Computed values

Calculations on a Sb atom occupying a Po lattice site (Sb_Po) in La₂S₂Po in #164 (1 of 6 replaced) with r2SCAN yield a total spin moment ms of the cell of 1 μ_B and a maximum site-projected spin moment of 0.247 μ_B.